Computed values

Task: estimate the r²SCAN+rVV10 result for an unsupported 6-cation-layer Hf0.5Zr0.5O2 (001) slab cleaved from the monoclinic P21/c phase (Hf and Zr in alternate planes, with 1 × (O replaced by NH) on each face per 27 Å² cell) (remark: not checked against measurements; sensitive to the arrangement of H).
Answer: avg. bond length of NH bound to 2 cations (lower-E_vac face) 2.12 angstrom, average Bader charge of NH bridging 2 cations on the termination with the lower vacuum level -1.17 e, mean M–(μ_2-O) bond distance on the face with the lower vacuum energy level 2.02 angstrom, average Bader charge of 2-fold cation-coordinated oxygen at the lower-vacuum-level surface -1.29 e, mean M–(μ_3-O) bond distance on the face with the lower vacuum energy level 2.05 angstrom and average Bader charge of 3-fold cation-coordinated oxygen at the lower-vacuum-level surface -1.29 e